Computed values

Calculations on the reaction Me-amd* → CH3NC(CH3)NCH2* + H* on Ru(10-15) (Me-amd: N,N'-dimethylacetamidinate) with rev-vdW-DF2 (remark: not checked against measurements) yield a reaction energy relative to isolated adsorbed species, without coadsorbate interactions of -0.16 eV. With rev-vdW-DF2//r²SCAN+rVV10, we obtain for the reaction TaCl5 → TaCl4* + Cl* at a full inhibitor layer of aniline (bound by aniline → C6H6N* + ½ H2; 5.4 per nm²), less one molecule per cell, on bare Cu(111) (1.48 nm² cell) (remark: not checked against measurements) a reaction energy from the separated reactants to the adsorbed products of 1.76 eV. Calculations on the reaction O-H* + Ru(EtCp)2 → O-Ru(EtCp)* + EtCpH (Ru(EtCp)2 = bis(ethylcyclopentadienyl)ruthenium) on methylated a-SiO2 (SiOCH model) with 2.8 Si-CH3 and 1.4 OH per nm² (1.45 nm² of surface per supercell) with ωB97M-V//r²SCAN+rVV10 (remark: not checked against measurements; one patch of a glass that a learned potential made; the slab may have a lower form) yield a reaction energy from the separated reactants to the adsorbed products of 0.45 eV, a reaction energy to the fully separated products, referenced to the separated reactants of 2.02 eV and a desorption energy of the gaseous by-product of 1.57 eV. Calculations on the reaction SiH3OC(CH3)(CHC(CH3)(O))* → SiH2OC(CH3)(CHC(CH3)(O))* + H* on Ir(111) with rev-vdW-DF2 (remark: not checked against measurements; a lower, chelated state may have been missed; a pose with a barely broken bond is lower) yield a reaction energy relative to isolated adsorbed species, without coadsorbate interactions of -1.75 eV. Calculations on the reaction cyclo[CH2CH2CH2CH2CH2CH]* → cyclo[CH2CH2CH2CH2CHCH]* + H* on Si-terminated hexagonal MoSi2(10-11) with RPBE//rev-vdW-DF2 (remark: not checked against measurements) yield a reaction energy relative to isolated adsorbed species, without coadsorbate interactions of -0.16 eV. Calculations on the reaction O-H* + WCl5 → O-WCl4* + HCl at a full inhibitor layer of acetylacetone (enol) (bound by Hacac + OH* → C5H7O2* + H2O; 3.6 per nm²) on a-Al2O3 slab with 7.2 surface OH per nm² (1.11 nm² of surface per supercell) with r²SCAN+rVV10 (remark: not checked against measurements; a surface atom is drawn up, over an unknown barrier; one patch of a glass that a learned potential made; the slab has a lower form) yield a reaction energy from the separated reactants to the adsorbed products of -0.44 eV and a reaction energy to the fully separated products, referenced to the separated reactants of -0.23 eV. With rev-vdW-DF2//r²SCAN+rVV10, we obtain for the reaction O-H* + Ru(EtCp)2 → O-Ru(EtCp)* + EtCpH (Ru(EtCp)2 = bis(ethylcyclopentadienyl)ruthenium) at a full inhibitor layer of acetylacetone (enol) (bound by Hacac + OH* → C5H7O2* + H2O; 2.8 per nm²) on model of the native oxide film on cobalt, wurtzite CoO(0001) with bridging OH at a surface density of 5.7 nm⁻² (1.40 nm² of surface per supercell) (remark: not checked against measurements; other bonds change too; this method nearly closes the oxide's gap) a reaction energy from the separated reactants to the adsorbed products of 2.67 eV and a reaction energy to the fully separated products, referenced to the separated reactants of 2.34 eV. With r²SCAN+rVV10//rev-vdW-DF2, we obtain for BH3* dissociation to BH2* + H* on Cl/Mo(110) with 5.3 Cl atoms/nm² (slab area 1.12 × 10⁻¹⁴ cm² per cell) (remark: not checked against measurements; the layer rearranges into a higher form than its reference, and a lower one may exist) a reaction energy relative to isolated adsorbed species, without coadsorbate interactions of -0.32 eV. With optB88-vdW//r²SCAN+rVV10, we obtain for the reaction Si-H* + SiH3Me → Si-SiH2Me* + H2 (SiH3Me = methylsilane) on Si(100)-2×1:H, with a single H on every dimer atom (1.18 nm² of surface per supercell) (remark: not checked against measurements) a reaction energy from the separated reactants to the adsorbed products of -0.35 eV, a reaction energy to the fully separated products, referenced to the separated reactants of -0.29 eV and a desorption energy of the gaseous by-product of 0.06 eV. With rev-vdW-DF2 on r²SCAN+rVV10 geometries, we obtain for the reaction In-O + H2O → In-OH + H-O of one molecule with one In-O bond in a-In2O3 (single reaction site picked for a low TS: breaking bond 2.02 Å, first shell of attacked In 6 O, first shell of leaving O 3 In, angles to the bond at leaving atom 98° and 138°) (remark: the same calculation in r2SCAN+rVV10 missed its lab check on reaction energies; a learned potential made the glass; other bonds change too; the search is unsure in glasses with a metal; the attacked bond doesn't fully break) an energy of the product minus that of the free molecule plus the empty glass of -0.27 eV. With r²SCAN+rVV10, we obtain for the etch step HBr(g) → Br (on 1 Ti) + H (on 1 N) (HBr splitting its H-Br bond, starting over Ti and N) on (100)-oriented TiN with a clean surface (periodic surface cell, 1.16 nm² in area) (remark: not checked against measurements; its electronic state is in doubt) an energy of the product relative to the separated reactants of -1.58 eV. Calculations on IrCl(CO)* → IrCl* + CO* on Al/Ir-terminated IrAl(110) with r²SCAN+rVV10//rev-vdW-DF2 (remark: this method puts whole depositions too far uphill) yield a reaction energy relative to isolated adsorbed species, without coadsorbate interactions of -0.02 eV. With HSE06-D3(BJ)//r²SCAN+rVV10, we obtain for the reaction N-H* + Mo(NMe2)4 → N-Mo(NMe2)3* + HNMe2 (Mo(NMe2)4 = tetrakis(dimethylamido)molybdenum) on AlN(0001) with a mixed 3:1 NH2:NH3 termination, one group on every top Al atom (1.00 nm² of surface per supercell) (remark: not checked against measurements; a structure isn't fully relaxed; the polar slab has an unscreened field) a reaction energy to the fully separated products, referenced to the separated reactants of -0.23 eV. Calculations on the etch step *GaCl + HCl(g) → *GaCl-Cl + H (on 1 N) (HCl splitting its H-Cl bond; once the site has reacted with 1 HCl) on (10-10) face of GaN with no preadsorbed species (simulation box with 0.99 nm² in-plane area) with RPBE//r²SCAN+rVV10 (remark: not checked against measurements; other bonds change too) yield an energy change on forming the product from the separated reactants of -1.91 eV. Calculations on the reaction Ta(N(CH3)2)3(NH3)* → Ta(N(CH3)2)3(NH2)* + H* on N-terminated ε-TaN(10-11) with rev-vdW-DF2 (remark: this method puts whole depositions too far uphill) yield a reaction energy relative to isolated adsorbed species, without coadsorbate interactions of -1.70 eV. Calculations on the reaction O-H* + SiMe3(NMe2) → O-SiMe3* + HNMe2 (SiMe3(NMe2) = (dimethylamino)trimethylsilane) on model ruthenium native oxide, disordered RuO2 on Ru(0001), OH density 3.8 per nm² (1.57 nm² of surface per supercell) with RPBE//r²SCAN+rVV10 (remark: not checked against measurements; its electronic state is in doubt; one patch of a glass that a learned potential made; other bonds change too) yield a reaction energy from the separated reactants to the adsorbed products of -0.24 eV, a reaction energy to the fully separated products, referenced to the separated reactants of -0.07 eV and a desorption energy of the gaseous by-product of 0.18 eV. Calculations on the reaction CHNH2* → CHNH* + H* on Ni(111) with optB88-vdW//rev-vdW-DF2 (remark: not checked against measurements) yield a reaction energy relative to isolated adsorbed species, without coadsorbate interactions of -0.33 eV. With rev-vdW-DF2//r²SCAN+rVV10, we obtain for the reaction aniline → C6H6N* + H* (by C-H scission) on bare W(110) surface (1.13 nm² of surface per supercell) (remark: not checked against measurements) a reaction energy from the separated reactants to the adsorbed products of -3.28 eV. With RPBE//r²SCAN+rVV10, we obtain for the reaction Ru(dmbd)(CO)3 → Ru(dmbd)(CO)2* + CO* (Ru(dmbd)(CO)3 = tricarbonyl(2,3-dimethylbutadiene)ruthenium) on bare Pt(111) surface (1.07 nm² of surface per supercell) (remark: not checked against measurements; its electronic state is in doubt) a reaction energy to the adsorbed products relative to the separated reactants (annealed surface) of -1.21 eV. Calculations on the reaction Al(CH3)* → Al* + CH3* on Al-terminated γ-TiAl(110) with rev-vdW-DF2 (remark: this method puts whole depositions too far uphill) yield a reaction energy relative to isolated adsorbed species, without coadsorbate interactions of 1.11 eV. Calculations on the surface reaction CH3C(O)NCH(ads) + O(ads) → CH3C(O)NC(ads) + OH(ads) on Co(0001) with optB88-vdW//rev-vdW-DF2 (remark: not checked against measurements) yield a reaction energy relative to isolated adsorbed species, without coadsorbate interactions of 0.00 eV. With r²SCAN+rVV10//rev-vdW-DF2, we obtain for the surface reaction SiH3F* → SiH2F* + H* on the Si-terminated MnP-type RhSi(011) surface (axes b < a < c) (remark: not checked against measurements) a reaction energy relative to isolated adsorbed species, without coadsorbate interactions of -0.85 eV. With r²SCAN+rVV10, we obtain for the reaction O-H* + MoCl5 → O-MoCl4* + HCl at a full inhibitor layer of butylphosphonic acid (bound by BuPO3H2 + OH* → PC4H10O3* + H2O; 4.5 per nm²), less one molecule per cell, on hydroxylated monoclinic ZrO2(-111), with 4.5 bridging OH per nm² (1.33 nm² cell) (remark: not checked against measurements; a surface atom is drawn up, over an unknown barrier; other bonds change too; the reference layer relaxed to a lower form; the separated products may be too high) a reaction energy to the fully separated products, referenced to the separated reactants of -1.05 eV. With r²SCAN+rVV10, we obtain for the reaction SiH4 → SiH3* + H* on Ge(100)-2×1:H, with a single H on every dimer atom (1.28 nm² of surface per supercell) (remark: not checked against measurements) a reaction energy from the separated reactants to the adsorbed products of -0.16 eV.